Computed values

compound, space group, case, functional, result
Pd3Ni, C2/c, "(001) surface, 6.6 Å film", vdW-DF-cx, magnetic moment 0.43 Bohr magnetons per atom
ordered InAl0.5Ga0.5O3, No. 146, -, SevenNet-0 (machine-learned potential), formation enthalpy -1.97 eV/atom